- octafluorocyclobutane adsorbed on bare TiN(100), coverage 0.86 per nm², intact: r²SCAN+rVV10 (remark: at best metastable, as a reacted form is lower in r2SCAN+rVV10) shortest interfacial F-Ti bond, adsorbate F to substrate Ti 2.67 angstrom, largest C-F bond length change upon adsorption 0.010 angstrom